We ran B2GP-PLYP-D3(BJ)//ωB97X-D3(BJ) on the gas-phase dissociative ionization e⁻ + dioxane → C4H7O2 (SMILES [CH]1COCCO1) + H⁺ + 2 e⁻ (parent molecule: 1,4-dioxane) (remark: this method's mean absolute error is over its lab check's limit) and found that its thermodynamic energy threshold E_thr at 0 K is 17.59 eV.

When the formation of the IrFCl₂⁺/F⁻ ion pair in electron collisions with free IrF₂Cl₂ molecules is calculated with ωB97M-V//ωB97X-D3(BJ) (remark: not checked against measurements; a ground state's spin is unsure), the thermodynamic energy threshold E_thr at 0 K is 9.85 eV.

When dissociative electron attachment to gas-phase PCl₄ yielding PCl₃⁻ + Cl is calculated with CCSD(T)//ωB97X-D3(BJ) (remark: not checked against measurements), the thermodynamic energy threshold E_thr at 0 K is -0.43 eV.

When the gas-phase dissociative ionization e⁻ + Ru(CO)3(NMe3) → Ru(CO)3⁺ + NMe3 + 2 e⁻ is calculated with ωB97M-V//ωB97X-D3(BJ) (remark: not checked against measurements; far from the other functionals), the thermodynamic energy threshold E_thr at 0 K is 8.68 eV.

When the gas-phase dissociative electron attachment e⁻ + Fe(chd)(CO)2 → Fe(CO)2⁻ + chd (chd: 1,3-cyclohexadiene) is calculated with r2SCAN-D4//ωB97X-D3(BJ) (remark: not checked against measurements; the double hybrid and the other functionals disagree; a ground state's spin is unsure), the thermodynamic energy threshold E_thr at 0 K is 1.48 eV.

When the gas-phase dissociative electron attachment e⁻ + CuCl2 → CuCl⁻ + Cl is calculated with r2SCAN-D4//ωB97X-D3(BJ) (remark: not checked against measurements; the double hybrid and the other functionals disagree), the thermodynamic energy threshold E_thr at 0 K is 1.64 eV.

We ran PBE0-D3(BJ)//ωB97X-D3(BJ) on the gas-phase dissociative ionization e⁻ + MoSCl2 → MoCl2 + S⁺ + 2 e⁻ (remark: not checked against measurements) and found that its thermodynamic energy threshold E_thr at 0 K is 14.92 eV.

We ran PBE0-D3(BJ)//ωB97X-D3(BJ) on the gas-phase negative-ion formation process ReO + e⁻ → O⁻ + Re (remark: not checked against measurements; a ground state's spin is unsure; lacks the spin-orbit correction) and found that its thermodynamic energy threshold E_thr at 0 K is 3.60 eV.

When the gas-phase dissociative ionization e⁻ + GaCl2(OMe) → GaCl(OMe)⁺ + Cl + 2 e⁻ is calculated with r2SCAN-D4//ωB97X-D3(BJ) (remark: not checked against measurements), the thermodynamic energy threshold E_thr at 0 K is 12.04 eV.

We ran r2SCAN-D4//ωB97X-D3(BJ) on the gas-phase EI fragmentation YF₂ + e⁻ → [YF]⁺ + F + 2e⁻ (remark: not checked against measurements) and found that its thermodynamic energy threshold E_thr at 0 K is 12.92 eV.

We ran B2GP-PLYP-D3(BJ)//ωB97X-D3(BJ) on the gas-phase dissociative ionization e⁻ + MnI(CO)2 → Mn(CO)2 + I⁺ + 2 e⁻ (remark: not checked against measurements; includes a large, rough spin-orbit shift; spin-contaminated) and found that its thermodynamic energy threshold E_thr at 0 K is 12.99 eV.

When the gas-phase dissociative electron attachment e⁻ + BMe2(OH) → BMe(OH)⁻ + CH3 is calculated with B2GP-PLYP-D3(BJ)//ωB97X-D3(BJ) (remark: not checked against measurements), the thermodynamic energy threshold E_thr at 0 K is 4.25 eV.